## ordered Hf<sub>0.75</sub>Zr<sub>0.25</sub>Se<sub>0.75</sub>Te<sub>1.25</sub> (P3m1), at p = 3 GPa
r²SCAN+D3(BJ) results
mean atomic volume: 26.4 Å^3/atom